An In atom (with a share of the trapped electrons; neighbours O at 2.13, 2.20, 2.22, 2.28 and 2.59 Å; nearest metal In at 2.87 Å; 2.07 Å from the defect) at an O vacancy (charge 0; the missing O was bonded to 2 In and 2 Ga; nearest metals In at 2.1 Å, In at 2.1 Å, Ga at 2.1 Å, Ga at 2.4 Å and In at 3.5 Å) in amorphous mixed oxide of indium, gallium and zinc in the atomic proportions 3:2:1 was studied in LAK ΔSCF on r2SCAN geometries (remark: not checked against measurements; a learned potential made the glass), where its core-level In 3d binding-energy shift (relative to its element's mean in the defect-free film) equals -0.50 eV.
An In atom (neighbours O at 2.05, 2.06, 2.13, 2.14 and 2.20 Å; nearest metal In at 3.20 Å; 2.44 Å from the defect) at interstitial H (charge +1; as a hydroxyl; nearest metals Ga at 2.3 Å, In at 2.4 Å, Ga at 2.5 Å, Ga at 2.8 Å and In at 3.0 Å) in amorphous mixed oxide of indium, gallium and zinc in the atomic proportions 2:1:1 was studied in HSE06 ΔSCF on r2SCAN geometries (remark: not checked against measurements; a learned potential made the glass; without the cell's charged background, about 0.2 eV higher per unit of positive charge), where its core-level In 3d binding-energy shift (relative to its element's mean in the defect-free film) equals -0.07 eV.
An In atom (with a share of the trapped electrons; neighbours O at 2.11, 2.26, 2.28 and 2.52 Å; nearest metal Ga at 2.64 Å; 2.87 Å from the defect) at interstitial H (charge -1; as a hydroxyl; nearest metals Ga at 2.4 Å, Ga at 2.4 Å, In at 2.6 Å, In at 2.7 Å and In at 2.9 Å) in InGaZnO4 (amorphous, quench rate = 3 K/ps) was studied in HSE06 ΔSCF on r2SCAN geometries (remark: not checked against measurements; a learned potential made the glass; metals trap two of the electrons, and in HSE06 such forms are almost never as stable as charge +1; without the cell's charged background, about 0.2 eV higher per unit of positive charge), where its core-level In 3d binding-energy shift (relative to its element's mean in the defect-free film) equals -0.38 eV.
An In atom (neighbours O at 2.12, 2.14, 2.15, 2.19 and 2.56 Å; H at 1.82 Å; nearest metal In at 3.13 Å; 1.82 Å from the defect) at interstitial H (charge -1; as H on metal; nearest metals In at 1.8 Å, In at 1.9 Å, Ga at 3.1 Å, In at 3.2 Å and In at 3.4 Å) in amorphous In-Ga mixed oxide with a molar In-to-Ga ratio of 3:1 was studied in HSE06 ΔSCF on r2SCAN geometries (remark: not checked against measurements; a learned potential made the glass; usually not the lowest form at this charge; includes a lasting rearrangement of the glass; without the cell's charged background, about 0.2 eV higher per unit of positive charge), where its core-level In 3d binding-energy shift (relative to its element's mean in the defect-free film) equals -0.14 eV.